HSE06-D3(BJ)//r2SCAN+rVV10 predicts that the reaction La* + F* + CF3COOH(g) → La(CF3COO)* + HF(g) at a top La atom (originally bonded to 9 F) on LaF3(0001) (1.33 nm² cell) (remark: not checked against measurements) has a ligand-uptake reaction energy of -0.24 eV. HSE gives an oxygen vacancy defect complexed with a substitutional scandium impurity at the zirconium site in monoclinic ZrO₂ (charge 0, spin 1/2, on the O site with 3 Zr at a mean 2.09 Å, about C1 symmetry, nucleus: Zr with 7 O at 2.06 to 2.27 Å, 3.4 Å from the atom with the most spin) (remark: hardly checked against measurements for such a metal; much of the isotropic part may be the PAW potential's error; the isotropic part is numerically unsure by about 3 MHz; the orbital term is left out, and may be large; the isotropic part lacks core polarization) an isotropic ⁹¹Zr HFCC of -8.74 MHz. r2SCAN+rVV10 gives beryllium and tin co-doped AlN, hexagonal BN-like polymorph with planarity enforced, 16.7% and 16.7% of cation sites respectively (zero external stress, random alloy modelled by one Al₃₂Be₈Sn₈N₄₈ SQS) (remark: not checked against measurements) a ΔE relative to wurtzite of 291.4 meV per formula unit. r²SCAN predicts that the polar Pca2₁ phase of Hf₀.₅Zr₀.₅O₂ with 12.5 cat.% Sc and compensating vacancies on 3.12% of O sites ((001) film with εxx = εyy = +2% in the film plane, one Hf₁₄Zr₁₄Sc₄O₆₂ SQS supercell, homogeneous reversal, former spacer layers carrying the polarization afterwards and former polar layers acting as spacers) (remark: the same calculation in r2SCAN+rVV10 missed its lab check; real films switch at far lower fields) has a homogeneous-switching coercive field from the path's steepest slope, forward of 22.2 MV/cm and a backward intrinsic coercive field (maximum-slope estimate from the switching path) of 15.1 MV/cm. TASK gives defect complex of an oxygen vacancy and an added sulfur atom near the a-HfO₂/a-In₃GaZn₂O₈ heterointerface (distance from interface 1 into the amorphous In₃GaZn₂O₈: 0.5 Å) (remark: one site in one model; a metastable level in HSE06; the glass itself may hold the carrier; includes a wider rearrangement of the stack; the same calculation in HSE06 missed its lab check) a thermodynamic transition level ε(+6/+4) relative to the valence band maximum of amorphous In₃GaZn₂O₈ of 1.19 eV. r2SCAN molecular dynamics predicts that one impact of a neutral 25 eV Ar atom on Si(100)(2×1)-Cl, one Cl per dimer atom, with F substituted for Cl at 6.8 nm⁻² (normal incidence, b = 1.31 Å and 0.63 Å to Si atoms at 2.5 Å and 3.8 Å below the top respectively, Ts = 0 K, depth counted from the highest atom of the host, positive below) (remark: one trajectory, not a mean) has a distance from the impinging particle to its closest neighbor after 37.3 fs of simulation time of 2.68 Å, a distance from the impinging particle to its closest neighbor after 43.5 fs of simulation time of 2.29 Å, a distance from the impinging particle to its closest neighbor after 54.5 fs of simulation time of 1.79 Å, a distance from the impinging particle to its closest neighbor after 72.4 fs of simulation time of 1.82 Å, a distance from the impinging particle to its closest neighbor after 223.1 fs of simulation time of 2.40 Å and a distance from the impinging particle to its closest neighbor after 373.1 fs of simulation time of 2.62 Å. PBE0-D3(BJ)//ωB97X-D3(BJ) gives the gas-phase dissociative ionization e⁻ + MnCp(CO)2(NH3) → MnCp(CO)2 + NH3⁺ + 2 e⁻ (remark: not checked against measurements; the double hybrid and the other functionals disagree; a ground state's spin is unsure) a thermochemical reaction threshold ΔE(0 K) of 10.94 eV. r²SCAN predicts that diamond (Fd-3m) with Te_C defects at a concentration of 1.4×10²¹ cm⁻³ (site fraction 0.781%) (ordered neutral dopants, r2SCAN lattice parameters of the pristine host, site symmetry 3m, spin-orbit coupling neglected) (remark: not checked against measurements; another form is close in energy, and other methods may prefer it; one dopant per cell can't show mixed charge states) has a free carriers per dopant in the host bands of 0.00. HSE gives C occupying one Si site near the interface between (112̄0)-oriented 4H-SiC and its SiO₂ overlayer (0.9 Å from interface 1 inside the 4H-SiC, coordinated by 3 C and 1 O) (remark: one site in one model; one charge is only metastable; this method missed its lab check; includes rebonding) a vertical +1 → 0 trap level referenced to the VBM of 4H-SiC of 1.51 eV, an E_relax after vertical transition (+1 → 0) of 1.78 eV and a mass-weighted displacement ΔQ between charge states +1 and 0 of 3.9 amu^½ Å. HSE06 ΔSCF on r2SCAN+rVV10 geometries gives a C atom (in C4H8O; bonded to H, O and C, and to C of the surface) of reacted butanal (turned into C5H11O (with CH3 from the slab, on Si)) on amorphous SiO₂ surface with OSiMe3 and OH densities of 2.1 and 2.1 nm⁻², respectively (θ = 0.69 nm⁻²) (remark: its lab check passed, but had no case like this; one small patch, and a learned potential made the glass; the surface is metastable, as it has a lower form; other products may be lower) a C 1s core ionization energy (relative to the vacuum level of the surface with no adsorbate, calibrated using one experimental peak) of 291.26 eV. r2SCAN+rVV10//rev-vdW-DF2 gives IrH(PF₃)₄(ads) → Ir(PF₃)₄(ads) + H(ads) on Ir(111) at a N precoverage of 3.7 nm⁻² (1.61 nm² of surface per periodic cell) (remark: the same calculation in rev-vdW-DF2 missed its lab check on clean surfaces' barriers; an adsorbed state may be short-lived; the barrier may be too low, as DFT didn't follow the whole path) an activation barrier relative to the adsorbed reactant of 0.32 eV and an activation energy of the reverse reaction from the separately adsorbed products of 1.19 eV. LAK on r2SCAN geometries gives an O atom (bonded to 2 In and 2 Zn; 3.53 Å from the defect) at interstitial H (charge +1; as a hydroxyl; nearest metals Zn at 2.3 Å, In at 2.5 Å, In at 2.5 Å, In at 2.7 Å and In at 2.8 Å) in amorphous In-Zn oxide (In:Zn = 1:3) (remark: such values missed their lab check; a learned potential made the glass) a ¹⁷O quadrupole coupling constant (C_Q) of -2.50 MHz.